{"compound": "C4Mo2SiZr", "space_group": "P3m1", "system": "(11-20) facet, film 3.4 angstroms in thickness", "method": "HISS+SOC", "remark": "doubtful: it includes the strain energy of another functional's geometry", "surface energy [J/m2]": 2.07}
{"compound": "LaSF", "space_group": "P-6m2", "system": "(11-20) surface, 12.3 Å film", "method": "SevenNet-0 (machine-learned potential)", "surface energy [J/m2]": 0.70}
{"compound": "KP2RbZn2", "space_group": "P-3m1", "system": "(11-20) facet, film 8.1 angstroms in thickness", "method": "LDA", "remark": "doubtful: it includes the strain energy of another functional's geometry", "surface energy [J/m2]": 0.68}
{"compound": "VFeGa", "space_group": "I4mm", "system": "(110) surface, 6.0 Å film", "method": "HSE06", "remark": "doubtful: it includes the strain energy of another functional's geometry", "surface energy [J/m2]": 1.90}